DFT results

PBEsol on HSE06 geometries predicts that Na on Al's site in wurtzite AlN (P63mc) (charge +2, spin 1, about C3v symmetry, nucleus: Al with 4 N at 1.87 to 1.91 Å, 3.25 Å from the atom with the most spin, mean of 3 alike) (remark: the ground state is unsure; may be spin-contaminated; the isotropic part lacks core polarization) has a ²⁷Al Fermi contact coupling A_iso of 8.51 MHz and a ²⁷Al anisotropic hyperfine constant b (A∥ = a + 2b) of 0.24 MHz.
r²SCAN on HSE06 geometries gives the Mg–N complex (Mg_Al–N_O) in alpha-Al2O3 (charge 0, spin 1, about C1 symmetry, nucleus: Al with 5 O at 1.83 to 1.96 Å and 1 N at 1.93 Å, 1.93 Å from the atom with the most spin) (remark: the isotropic part lacks core polarization) a ²⁷Al Fermi contact coupling A_iso of -19.4 MHz and a ²⁷Al anisotropic hyperfine constant b (A∥ = a + 2b) of 1.71 MHz.